Simulation summary

formula  space group  system  method  calculated energy band gap [eV]  measured
Ag2S  Cmcm  -  PBEsol  1.0  Ag2S (α): band gap 1.0 eV (approximate)
LuSbO4  Cmmm, #65  on the lattice of ScSbO4  mBJ  3.1  -
Bi3O4Br  P4/mmm  -  r2SCAN  1.4  -
Heusler NbCo2Al  -  +1.6% biaxial strain in the (001) plane  HSE06  0.0  -
Ba2CuZn  R3m, #160  at 4.5 GPa  HSE06  0.0  -
MoPd2  Immm, #71  -  HSE06  0.0  -
TaWVC3  R3, #146  -  r2SCAN+SOC  0.0  -
Mg2Bi3As  C2, #5  -  HSE06  0.6  -
Mo2AlRh  Cmmm, #65  on the lattice of Mo2IrRh  LDA  0.0  -
CdHgTe2  P-4m2  4 + 4 superlattice  TPSSh  0.5  -
Ni6Ga4AlIn  I4/mmm, #139  -  r2SCAN+rVV10  0.0  -
Pd9AgAu2  P-3m1  -  r2SCAN  0.0  -
Cd3GeI8  R-3m, #166  +1% biaxial strain in the (0001) plane, other dimensions held  HISS  2.8  -
fcc Pd  -  -1.6% uniaxial strain along [111]  r2SCAN  0.0  unstrained Pd (Fm-3m): band gap 0 eV (a metal, no gap)
K3O4Br  I4/mmm, #139  -  HSEsol  0.0  -
Ba2GeO4  I4/mmm, #139  +1% uniaxial strain along [001]  r2SCAN  3.1  -
In2NAs  P3m1, #156  -3% biaxial strain in the (10-10) plane  HSE06  0.0  -
PdNiSi  P4/nmm, #129  -  r2SCAN  0.0  -
Ti2Cu2Si2AsP  P4mm, #99  -  LAK  0.0  -
rutile-type ZrO2  P42/mnm  -  MS2  3.9  ZrO2 (phase not stated): band gap 5.8 eV
Ni3ZnAl2  P4/mmm, #123  -  HISS  0.0  -
SrMg2PtGa  I4mm, #107  -  SOGGA11  0.0  -
ZrNb2Mo3  P4/mmm, #123  on the lattice of TiNb2Mo3  HSE06  0.0  -
ScSnO2  C2/m, #12  -  rVV10  0.0  -